First-principles data

Within r2SCAN+SOC, the (10-10) surface of MgLaAu4Zn2 (R-3m) (3.9 Å film) is found to have a density of states within about 0.2 eV of the Fermi level of 0.459 states/eV per atom.
Within rVV10, MgO6Sn4Zn (Cm) is found to have a lowest optical phonon at the zone centre (negative if imaginary) of 45.92 cm⁻¹.
Within optB88-vdW, a substitutional Cu impurity at the Ir site (Cu_Ir) in IrLaPSi (P4/nmm) (1 in 8) is found to have a density of states within about 0.4 eV of the Fermi level of 0.403 states/eV per atom.
Within TASK, monoclinic Gd2O3 is found to have a largest spin moment on one atom of 6.749 μB.